DFT results

When butyl(dimethylamino)dimethylsilane adsorbed on bare molybdenum(110) (1.12 nm² supercell) is calculated with r²SCAN+rVV10 (remark: crowded by its periodic images), the shortest distance from the molecule's N to the surface's Mo is 2.43 Å, the elongation of the molecule's most stretched Si-N bond on adsorption is 5 % and the net Bader charge of the adsorbed molecule is -0.17 e.

We ran a collision-limit estimate on ωB97M-V//PBE0-D3(BJ) on the gas-phase reaction In(OH) → In + OH (remark: not checked against measurements; spin-orbit coupling is treated only roughly) and found that its log10 of an upper bound on the high-pressure rate constant in s⁻¹ (200 °C) is -27.7, its log10 of an upper bound on the high-pressure rate constant in s⁻¹ (300 °C) is -20.2 and its log10 of an upper bound on the high-pressure rate constant in s⁻¹ (400 °C) is -15.0.

When a ferromagnetic Ni(100) slab with one Ru-for-Ni substitution 3.4 Å below the surface is calculated with rev-vdW-DF2, the height of Ru above the clean surface's top atoms is -3.43 Å, the displacement of Ru from the lattice site is 0.01 Å, the distance from Ru to the nearest Ni is 2.48 Å, the Bader charge of Ru is -0.03 e, the change in the slab's magnetic moment is -0.3 μB and the largest displacement of a host atom is 0.06 Å.

We ran r²SCAN on HSE06 geometries on an aluminum–nitrogen divacancy (V_Al–V_N) in wurtzite aluminium nitride (charge -1, spin 1/2, about Cs symmetry, nucleus: Al with 3 N at 1.84 to 1.85 Å, with the most spin, mean of 2 alike) and found that its quadrupole coupling eQVzz/h of ²⁷Al is 19.1 MHz and its net spin on the atom (in its Voronoi cell) is 0.250 electrons.

When La5Cu4P4O4Cl2 (I4/mmm) (r2SCAN structure) is calculated with LAK, the product ρλ of resistivity and mean free path (constant mean free path, along a) is 36.1 ×10⁻¹⁶ Ω m², the product ρλ of resistivity and mean free path (constant mean free path, along c) is 43000 ×10⁻¹⁶ Ω m² and the product ρλ of resistivity and mean free path (constant mean free path, from the conductivity's mean over directions) is 54.1 ×10⁻¹⁶ Ω m².

We ran r2SCAN meta-GGA on a Zn atom (bonded to 4 O at 1.93 to 2.03 Å) in amorphous oxide with a metal composition of In:Ga:Zn = 3:1:2 (no defects, quench #2) (remark: such values missed their lab check; a learned potential made the glass) and found that its quadrupole coupling C_Q of ⁶⁷Zn is -14.0 MHz and its field-gradient asymmetry η is 0.89.

We ran r²SCAN-D4//ωB97X-D3(BJ) on gas-phase ligand exchange between TaBr5 and Si2H6 to form TaHBr4 and SiH3SiH2Br (remark: not checked against measurements) and found that its reaction enthalpy at 298 K is 34.0 kJ/mol.

We ran transition-state theory on ωB97M-V//r²SCAN+rVV10 on Mo(CO)6 adsorbed on a full inhibitor layer of aniline (bound by aniline + OH* → C6H6N* + H2O; 4.5 per nm²) on amorphous Al2O3 with 7.2 OH per nm² (1.11 nm² cell, gas at 10 Pa) (remark: not checked against measurements; one patch of a glass that a learned potential made; the slab has a lower form; with estimated vibrations) and found that its log10 of the equilibrium fractional coverage by the intact molecule, ignoring reactions (250 °C) is -9.5.

When an isolated pair of neutral Se and Tl atoms (lowest electronic state found, the interaction energy over the bare nuclei's repulsion) is calculated with scalar-relativistic r²SCAN (remark: not checked against measurements), the screening function (0.35 Å apart) is 0.0834, the screening function (0.4 Å apart) is 0.0658, the screening function (0.45 Å apart) is 0.0523, the screening function (0.5 Å apart) is 0.0414, the screening function (0.6 Å apart) is 0.0265 and the screening function (0.7 Å apart) is 0.0179.

When an adlayer of Me-amd on Al-terminated θ-CuAl2(001) (1.46 nm² cell, Me-amd: N,N'-dimethylacetamidinate) is calculated with rev-vdW-DF2 (remark: the surface itself rearranges), the work function (4.1 per nm²) is 1.78 eV and the mean Bader charge per adsorbate (4.1 per nm²) is -1.01 e.

We ran rev-vdW-DF2 on bond cleavage in adsorbed AlH2(N(CH3)2) yielding the adsorbates AlH2 and N(CH3)2 on aluminum-terminated RuAl(100) and found that its Al-N distance in the transition state (breaking bond) is 3.11 Å, its magnitude of the transition state's imaginary frequency (rigid slab) is 99 cm-1, its net Bader charge on the adsorbate in the transition state is -1.71 e and its zero-point correction to the forward barrier is -0.06 eV.

When the band of the umbrella of SnH3 bonded to Si (one mode per cell) at the reacting site after the step SnH4(g) → SnH3* + H* (at the two atoms of one dimer (bare Si and bare Si)) on pristine Si(001)(2×1) (cell area 2.4 nm²) is calculated with r²SCAN+rVV10 (remark: not checked against measurements; this method's intensities are noisy on Si and Ge, and weak ones by twofold or more; the product may have lower forms), the infrared intensity (per cell, field normal to the surface) is 110 km/mol.

When the gas-phase dissociation BCl(NMe3) → BCl + NMe3 is calculated with B2GP-PLYP-D3(BJ)//ωB97X-D3(BJ) (remark: not checked against measurements), the bond dissociation energy at 0 K is 0.55 eV.

When InGaZnO4 in the R3m structure with 11.1% Si occupancy of the In positions (dopant density 1.4×10²¹ cm⁻³) (host crystal with unmixed Ga and Zn layers at its undoped r2SCAN lattice constants, regularly spaced neutral dopants, without spin-orbit effects) is calculated with r2SCAN meta-GGA (remark: the same calculation in HSE06 missed its lab check), the computed change in the band gap (undoped host with as many electrons in jellium) is -0.002 eV, the rise of the absorption edge (undoped host with as many electrons in jellium) is 1.355 eV, the optical effective mass (undoped host with as many electrons in jellium) is 0.465 m_e and the unscreened plasma energy (undoped host with as many electrons in jellium) is 2.01 eV.

When the gas-phase dissociative electron attachment e⁻ + TaCl4(acac) → TaCl3(acac)⁻ + Cl (acac: acetylacetonato) is calculated with B2GP-PLYP-D3(BJ)//ωB97X-D3(BJ) (remark: not checked against measurements), the thermochemical threshold energy at 0 K is 2.36 eV.

When (cyclopentadienyl)trimethoxohafnium adsorbed on a full inhibitor layer of acetylacetone (enol) (bound by Hacac → C5H7O2* + ½ H2; 2.7 per nm²), less one molecule per cell, on bare tungsten(110) (1.48 nm² slab cell, gas phase at 10 Pa) is calculated with transition-state theory on r²SCAN+rVV10 (remark: not checked against measurements; with estimated vibrations), the log10 of the equilibrium fractional coverage by the intact molecule, ignoring reactions (250 °C) is 0.0.